First-principles data

Task: estimate the r²SCAN result for tetragonal Sc2BC2 (#139).
Answer: phonon-limited resistivity at 300 K along the best direction 12.16 μΩ cm, ratio of the highest to the lowest resistivity by direction 2.49, phonon-limited resistivity at 77 K by Ziman's formula in r2SCAN 0.91 μΩ cm, rise of the phonon-limited resistivity with temperature at 300 K in r2SCAN 0.493 % per K, Drude lifetime of the electrons at 300 K in r2SCAN 16.2 fs and plasma energy in r2SCAN 3.86 eV

Task: estimate the r²SCAN result for hexagonal Cu3NiSr4 (#187) (spin-orbit: if heavy).
Answer: phonon-limited resistivity at 300 K along the best direction 14.62 μΩ cm, ratio of the highest to the lowest resistivity by direction 1.10, phonon-limited resistivity at 77 K by Ziman's formula in r2SCAN, with any correction for spin-orbit coupling 2.90 μΩ cm, rise of the phonon-limited resistivity with temperature at 300 K in r2SCAN, with any correction for spin-orbit coupling 0.349 % per K, Drude lifetime of the electrons at 300 K in r2SCAN, with any correction for spin-orbit coupling 26.5 fs and plasma energy in r2SCAN, with any correction for spin-orbit coupling 3.50 eV

Q: What does r²SCAN give for trigonal ZrY2N3 (#164) (spin-orbit: if heavy)?
A: The phonon-limited resistivity at 300 K along the best direction is 17.97 μΩ cm, the ratio of the highest to the lowest resistivity by direction is 1.81, the phonon-limited resistivity at 77 K by Ziman's formula in r2SCAN, with any correction for spin-orbit coupling is 1.31 μΩ cm, the rise of the phonon-limited resistivity with temperature at 300 K in r2SCAN, with any correction for spin-orbit coupling is 0.464 % per K, the Drude lifetime of the electrons at 300 K in r2SCAN, with any correction for spin-orbit coupling is 10.5 fs and the plasma energy in r2SCAN, with any correction for spin-orbit coupling is 4.70 eV.

Q: What does r²SCAN give for Y4AsSe3 (P4/mmm) (spin-orbit: if heavy)?
A: The phonon-limited resistivity at 300 K along the best direction is 28.18 μΩ cm, the ratio of the highest to the lowest resistivity by direction is 1.12, the phonon-limited resistivity at 77 K by Ziman's formula in r2SCAN, with any correction for spin-orbit coupling is 5.88 μΩ cm, the rise of the phonon-limited resistivity with temperature at 300 K in r2SCAN, with any correction for spin-orbit coupling is 0.348 % per K, the Drude lifetime of the electrons at 300 K in r2SCAN, with any correction for spin-orbit coupling is 5.3 fs and the plasma energy in r2SCAN, with any correction for spin-orbit coupling is 5.51 eV.

Task: estimate the r²SCAN result for hexagonal titanium silicon carbide (#194).
Answer: phonon-limited resistivity at 300 K along the best direction 17.21 μΩ cm, ratio of the highest to the lowest resistivity by direction 1.34, phonon-limited resistivity at 77 K by Ziman's formula in r2SCAN 1.69 μΩ cm, rise of the phonon-limited resistivity with temperature at 300 K in r2SCAN 0.440 % per K, Drude lifetime of the electrons at 300 K in r2SCAN 14.2 fs and plasma energy in r2SCAN 4.28 eV

Task: estimate the r²SCAN result for trigonal Mg11N (#164).
Answer: phonon-limited resistivity at 300 K along the best direction 9.13 μΩ cm, ratio of the highest to the lowest resistivity by direction 3.15, phonon-limited resistivity at 77 K by Ziman's formula in r2SCAN 1.46 μΩ cm, rise of the phonon-limited resistivity with temperature at 300 K in r2SCAN 0.382 % per K, Drude lifetime of the electrons at 300 K in r2SCAN 18.1 fs and plasma energy in r2SCAN 4.79 eV

Task: estimate the PBEsol result for rhombohedral Al2Zn15Y2 (#166).
Answer: phonon-limited resistivity at 300 K along the best direction 12.16 μΩ cm, ratio of the highest to the lowest resistivity by direction 1.51, phonon-limited resistivity at 77 K by Ziman's formula 2.63 μΩ cm, rise of the phonon-limited resistivity with temperature at 300 K 0.358 % per K, Drude lifetime of the electrons at 300 K 17.4 fs and plasma energy in PBEsol 4.24 eV

Task: estimate the PBEsol result for Ni3PdZn4 (I4/mmm).
Answer: phonon-limited resistivity at 300 K along the best direction 2.72 μΩ cm, ratio of the highest to the lowest resistivity by direction 2.01, phonon-limited resistivity at 77 K by Ziman's formula 0.68 μΩ cm, rise of the phonon-limited resistivity with temperature at 300 K 0.358 % per K, Drude lifetime of the electrons at 300 K 29.7 fs and plasma energy in PBEsol 6.34 eV

Q: What does r²SCAN give for trigonal Sc4CaB4ON2 (#164) (spin-orbit: if heavy)?
A: The phonon-limited resistivity at 300 K along the best direction is 17.39 μΩ cm, the ratio of the highest to the lowest resistivity by direction is 215.98, the phonon-limited resistivity at 77 K by Ziman's formula in r2SCAN, with any correction for spin-orbit coupling is 0.83 μΩ cm, the rise of the phonon-limited resistivity with temperature at 300 K in r2SCAN, with any correction for spin-orbit coupling is 0.519 % per K, the Drude lifetime of the electrons at 300 K in r2SCAN, with any correction for spin-orbit coupling is 18.9 fs and the plasma energy in r2SCAN, with any correction for spin-orbit coupling is 3.15 eV.

Q: What does PBEsol give for orthorhombic AuCu9Ca2 (#47)?
A: The phonon-limited resistivity at 300 K along the best direction is 4.71 μΩ cm, the ratio of the highest to the lowest resistivity by direction is 1.67, the phonon-limited resistivity at 77 K by Ziman's formula is 1.09 μΩ cm, the rise of the phonon-limited resistivity with temperature at 300 K is 0.357 % per K, the Drude lifetime of the electrons at 300 K is 20.2 fs and the plasma energy in PBEsol is 6.16 eV.

Task: estimate the r²SCAN result for tetragonal Al7Zn2Cu2Li (#123) (spin-orbit: if heavy).
Answer: phonon-limited resistivity at 300 K along the best direction 6.16 μΩ cm, ratio of the highest to the lowest resistivity by direction 2.58, phonon-limited resistivity at 77 K by Ziman's formula in r2SCAN, with any correction for spin-orbit coupling 1.08 μΩ cm, rise of the phonon-limited resistivity with temperature at 300 K in r2SCAN, with any correction for spin-orbit coupling 0.378 % per K, Drude lifetime of the electrons at 300 K in r2SCAN, with any correction for spin-orbit coupling 10.1 fs and plasma energy in r2SCAN, with any correction for spin-orbit coupling 7.91 eV

Task: estimate the PBEsol result for cubic Be2Fe (#227).
Answer: phonon-limited resistivity at 300 K along the best direction 6.95 μΩ cm, mean spin polarisation of a current that phonons alone scatter 65 %, size of the mean spin polarisation of a current that phonons alone scatter 65 % and largest spin polarisation along any direction of a current that phonons alone scatter 65 %

Q: What does r²SCAN give for orthorhombic NbTi2Si (#63)?
A: The phonon-limited resistivity at 300 K along the best direction is 33.73 μΩ cm.

Q: What does PBEsol give for inverse Heusler Fe2CoSi (F-43m)?
A: The phonon-limited resistivity at 300 K along the best direction is 10.27 μΩ cm, the mean spin polarisation of a current that phonons alone scatter is 38 %, the size of the mean spin polarisation of a current that phonons alone scatter is 38 % and the largest spin polarisation along any direction of a current that phonons alone scatter is 38 %.

Task: estimate the PBEsol result for Fe3Pt (Pm-3n).
Answer: phonon-limited resistivity at 300 K along the best direction 6.35 μΩ cm, mean spin polarisation of a current that phonons alone scatter 97 %, size of the mean spin polarisation of a current that phonons alone scatter 97 % and largest spin polarisation along any direction of a current that phonons alone scatter 97 %

Q: What does PBEsol give for hexagonal AlTiMg2B8 (#191)?
A: The phonon-limited resistivity at 300 K along the best direction is 6.12 μΩ cm, the ratio of the highest to the lowest resistivity by direction is 3.08, the phonon-limited resistivity at 77 K by Ziman's formula is 0.17 μΩ cm, the rise of the phonon-limited resistivity with temperature at 300 K is 0.609 % per K, the Drude lifetime of the electrons at 300 K is 27.3 fs and the plasma energy in PBEsol is 4.77 eV.